Calculations on LiBiTi$_2$O$_6$ (No. 6) with HSE06 yield a calculated widest DOS gap near the Fermi level E$_F$ of 4.251 eV and a calculated energy of the lowest unoccupied state relative to the highest occupied state of 4.251 eV.

Calculations on Mo substituting for W in K2WO4 (P-1) (1 in 4) with HSE06@PBE yield a calculated widest DOS gap near the Fermi level E$_F$ of 6.233 eV and a calculated energy of the lowest unoccupied state relative to the highest occupied state of 6.233 eV.

Calculations on an antimony substitutional on selenium (Sb$_\text{Se}$) in GeSSe (No. 9) (12.5% Sb substitution) with HSE06@PBE (remark: doubtful) yield a calculated widest DOS gap near the Fermi level E$_F$ of 0.671 eV.

Calculations on a neutral N vacancy (site 3 of 6) in GaAl5N6 (Cm) (36-atom cell) with r2SCAN yield a calculated widest DOS gap near the Fermi level E$_F$ of 2.461 eV and a calculated energy of the lowest unoccupied state relative to the highest occupied state of 0.179 eV.